1. AgMnTe3 (space group R-3): r²SCAN+rVV10 main component Vzz of the EFG tensor at Te -18.9 ×10²¹ V/m², EFG asymmetry parameter η at the Te site 0.57